Nb2O5 (space group P2/m) / DFT (PBEsol) / formation energy from the elements: -2.69 eV/atom; vs experiment: formation enthalpy = -1902 kJ/mol, or -2.8162 eV/atom (α, 298 K)
ordered Hf0.25Zr0.5Ti0.25O2 (space group I-42m), [100] axis strained by +3%, remaining dimensions unchanged / r2SCAN meta-GGA (remark: doubtful) / directionally averaged hole effective mass (harmonic mean): 1.763 m0
ordered Sn0.1Si0.4Ge0.5 (space group I-4m2) / r2SCAN meta-GGA / directionally averaged hole effective mass (harmonic mean): 0.136 m0 / Hill-averaged shear modulus G_H: 56.22 GPa / Hill-averaged Young's modulus: 135.7 GPa / elastic stiffness c11: 160.7 GPa / elastic stiffness c12: 21.62 GPa
ordered ZnS0.5Se0.5 (space group R3m) / DFT (PBEsol) / relative total energy (Pmn21 phase taken as zero): -0.30 meV/atom
In2Ga3AlP6 (space group Cm), [010] axis strained by +3%, remaining dimensions unchanged / GFN1-xTB (tight binding) / energy difference ΔE with respect to the unstrained lattice: 7.522 meV/atom / uniaxial normal stress (compression negative): 3.361 GPa
ordered Co2Ge0.5Si0.5 (space group P-6m2), under an applied pressure of 6 GPa / r2SCAN meta-GGA / density of states N(E) averaged over approximately E_F ± 0.2 eV: 0.762 states/eV per atom
LuFeBC (space group P4mm) / MACE-MPA-0 (machine-learned potential) / lowest ω_opt(Γ) (< 0 if imaginary): 32.87 cm^-1
gallium(II) telluride, nanosheet, under an in-plane biaxial strain of +1.5% / DFT (PBEsol) / nearest-neighbor distance averaged over all atoms: 2.561 Å / vertical distance between the top and bottom atoms: 4.933 Å / shortest Ga–neighbor distance in the first coordination shell: 2.440 Å / first-shell Ga bond distance (max.): 2.682 Å